Calculated properties

Task: estimate the DFT (PBEsol) result for K₃NbO₂Se₂ in No. 42.
Answer: ⟨ε_∞⟩ 3.223 and n_∞ (orientational average) 1.795